1. RbCaSbCl6 in P312: r2SCAN+rVV10 electron effective mass in the ab plane 1.5 m₀, me*[001] 1.1 m₀